Compound & Space group & Theory & Enthalpy of formation [eV per atom] \\
\hline
Ga4NAs2Sb & R3m & PBEsol & -0.05 \\